At the DFT-PBE level, the yttrium carbide Y2C (R-3m) (uniaxial strain ∥ [0001]: +3%, transverse dimensions constant) shows a DOS near EF (about ±0.2 eV) of 0.916 states/eV per atom, a ⟨vF⟩ of 2.295 10⁵ m/s, a strain energy of 5.908 meV atom⁻¹ and a uniaxial stress (+ tensile, − compressive) of 2.663 GPa.